Crystal, Symmetry, Functional, Remark, Result
AlSbSSe3, "P1, triclinic", r²SCAN, doubtful, directionally averaged hole effective mass (harmonic mean) 1.285 mₑ
RbMgAs, "P4/nmm, tetragonal", PET-OMAD-S (machine-learned potential), without LO-TO splitting, highest-frequency Γ mode without LO–TO splitting 284 cm-1